With r2SCAN+U, we obtain for monoclinic CaCoGe2O6 (#15) a volume of 12.0 Å³/atom.

With r2SCAN+rVV10, we obtain for SiAsN3 (P21) a volume of 12.2 Å³/atom.

With r²SCAN, we obtain for orthorhombic ZnSnAsP (#24) a volume of 23.9 Å³/atom.

With r2SCAN+rVV10, we obtain for hexagonal scandium triiodide (ScI3) (#194) a volume of 44.8 Å³/atom.

With r²SCAN, we obtain for monoclinic Nd5Ir2O12 (#12) a volume of 14.7 Å³/atom.

With r²SCAN, we obtain for orthorhombic MgZr2O5 (#63) a volume of 13.5 Å³/atom.

With r2SCAN+rVV10, we obtain for tetragonal NaCd2InTe4 (#121) a volume of 36.0 Å³/atom.

With r2SCAN+D4, we obtain for trigonal HgAs (#164) a volume of 27.4 Å³/atom.